r²SCAN+rVV10 predicts that the band of the bend of OH bonded to two Zr (the lower in wavenumber of 2 such; one mode per cell) at the reacting site before the step O-HfCl3* + H2O → O-HfCl2(OH)* + HCl (earlier: HfCl4 binds at O-H and loses Cl as HCl) on ZrO₂(1̄11) (monoclinic, hydroxylated, 4.5 bridging OH/nm²) (A_cell = 1.3 nm²) (remark: such values missed their lab check in r2SCAN+rVV10) has a harmonic normal-mode frequency of 713 cm⁻¹ and a harmonic band position after H → D exchange of 523 cm⁻¹.
rev-vdW-DF2 gives the band of the bend of OH bonded to two Hf (the highest in wavenumber of 3 such; one mode per cell) at the reacting site after the step O-H* + O-MoO2Cl* → (O)2MoO2* + HCl (earlier: MoO2Cl2 binds at O-H and loses Cl as HCl) on HfO₂(001) (monoclinic, hydroxylated, 7.6 bridging OH/nm²) (A_cell = 1.1 nm²) (remark: such values missed their lab check in r2SCAN+rVV10; the product may have lower forms) a harmonic normal-mode frequency of 1228 cm⁻¹.
rev-vdW-DF2 gives the band of the symmetric Si-H stretch of SiH3 bonded to Si (one mode per cell) at the reacting site after the step Si2H6(g) → SiH3* + SiH3* (at two bonded surface atoms (bare Si and bare Ge)) on Si(110) covered with hydrogen except at the reacting site (A_cell = 1.3 nm²) (remark: the product may have lower forms) a harmonic normal-mode frequency of 2117 cm⁻¹.
rev-vdW-DF2 predicts that the band of the antisymmetric deformation of CH3 bonded to C (mixed with the scissor of CH2 bonded to two C; 3 modes per cell) at the reacting site after the step N-H* + Si(nPr)(OMe)3 → N-Si(nPr)(OMe)2* + MeOH on β-Si₃N₄(0001) surface terminated with 6.0 NH₂ and 6.0 NH per nm² (A_cell = 1.5 nm²) (remark: such values missed their lab check in r2SCAN+rVV10; the product may have lower forms) has an intensity-weighted average harmonic wavenumber of 1440 cm⁻¹.
GGA-PBEsol gives the band of the bend of OH bonded to In and Zn (the higher in wavenumber of 2 such; one mode per cell) at the reacting site after the step O-H* + O-SiH2(NHtBu)* → (O)2SiH2* + tBuNH2 (earlier: SiH2(NHtBu)2 binds at O-H and loses NHtBu as tBuNH2) on a-InGaZnO₄ with 6.9 surface OH sites per nm² (A_cell = 1.2 nm²) (remark: such values missed their lab check in r2SCAN+rVV10; one small patch, and a learned potential made the glass; the product may have lower forms) a harmonic normal-mode frequency of 868 cm⁻¹.
RPBE at r²SCAN's lattice gives the vacancy–P complex (V_N–P_N) in wurtzite GaN [P6₃mc] (charge +1, C1 symmetry, local vibrational mode: the highest of 3, in a phonon gap) (remark: its lab check passed, but had no case like this) a mode frequency (harmonic) of 469 cm⁻¹.
RPBE at r²SCAN's lattice gives the Y–O complex (Y_Ca–O_F) in cubic CaF₂ (charge 0, C3v symmetry, local vibrational mode: the highest of 2, mainly a stretch of Y-O) a mode frequency (harmonic) of 565 cm⁻¹.
r²SCAN+rVV10 predicts that the band of the Si-O stretch of OH bonded to Si (the higher in wavenumber of 2 such; one mode per cell) at the reacting site after the step O-SiH3* + H2O → O-SiH2(OH)* + H2 (earlier: SiH3(NiPr2) binds at O-H and loses NiPr2 as HNiPr2) on α-cristobalite SiO₂(101) slab bearing 4.9 single silanols (≡Si-OH) per square nanometer of surface (A_cell = 1.6 nm²) (remark: such values missed their lab check in r2SCAN+rVV10; the product may have lower forms) has a harmonic normal-mode frequency of 959 cm⁻¹ and a harmonic band position after H → D exchange of 957 cm⁻¹.
rev-vdW-DF2 gives the band of the N-C stretch of CH2 bonded to two Mo and N (mixed with the N-C stretch of CH3 bonded to N; one mode per cell) at the reacting site after the step NMe2* → MeN=CH2* + H* (earlier: NMe2 is adsorbed alone) on clean Mo(110) surface (A_cell = 1.1 nm²) (remark: such values missed their lab check in r2SCAN+rVV10; the product may have lower forms) a harmonic normal-mode frequency of 867 cm⁻¹.
RPBE gives the Li–Sn complex (Liᵢ–Sn_Ge) in Ge-I (at the measured lattice, charge +1, C2v symmetry, local vibrational mode: the 2nd highest of 3) a harmonic vibrational frequency (64-site supercell, single k-point) of 365 cm⁻¹.
PBEsol at r²SCAN's lattice gives the H–Y complex (Hᵢ–Y_La) in hexagonal La₂O₃ (charge +1, C1 symmetry, local vibrational mode: the 2nd highest of 3, a bend or wag of H across its bond to O) a mode frequency (harmonic) of 1144 cm⁻¹.
GGA-PBEsol gives the band of the antisymmetric deformation of CH3 bonded to three Ru (2 modes per cell) at the reacting site before the step Me* → CH2* + H* (earlier: Me is adsorbed alone) on clean Ru(0001) surface (A_cell = 1.0 nm²) (remark: such values missed their lab check in r2SCAN+rVV10) an intensity-weighted average harmonic wavenumber of 1223 cm⁻¹.